Task: estimate the DFT-PBEsol result for InAg7 in Fm-3m.
Answer: lowest zone-center optical phonon frequency (negative if imaginary) 69.94 cm⁻¹

Q: What does SevenNet-l3i5 (machine-learned potential) give for MgY2SiSe6 in R-3?
A: The lowest zone-center optical phonon frequency (negative if imaginary) is 66.83 cm⁻¹.

Task: estimate the PET-OMat-S (machine-learned potential) result for MoZn2 in Cmcm.
Answer: lowest zone-center optical phonon frequency (negative if imaginary) 115.0 cm⁻¹

Task: estimate the HSE06+D3(BJ) result for C5H4N2O2 in P21/m.
Answer: lowest zone-center optical phonon frequency (negative if imaginary) 35.14 cm⁻¹

Task: estimate the DFT-PBEsol result for InMoHf2 in P4/mmm.
Answer: lowest zone-center optical phonon frequency (negative if imaginary) 92.06 cm⁻¹

Q: What does SevenNet-0 (machine-learned potential) give for CuMnYAs2 in I-4m2 (remark: not the ground state)?
A: The lowest zone-center optical phonon frequency (negative if imaginary) is 30.26 cm⁻¹.

Q: What does DFT-PBEsol give for AlIn8 in I4/mmm?
A: The lowest zone-center optical phonon frequency (negative if imaginary) is 22.75 cm⁻¹.

Task: estimate the PET-OMAD-S (machine-learned potential) result for GeSc2Te4 in I-4m2.
Answer: lowest zone-center optical phonon frequency (negative if imaginary) -28.91 cm⁻¹